When orthorhombic ZnGaHf (space group Imma, #74) (keeping the HfGaAl lattice) is calculated with r²SCAN, the e-ph coupling constant is 0.299 and the electron MFP at 300 K is 6.508 nm.
When BeZnSe2 (space group P-4m2) (+1% uniaxial strain along [001]) is calculated with PBEsol, the strain energy is 0.370 meV per atom and the uniaxial stress σ (positive in tension) is 0.727 GPa.